Crystal	Space group	Theory	Theoretical energy gap [eV]
Cu2CoMnS4	I-4	r2SCAN	0.0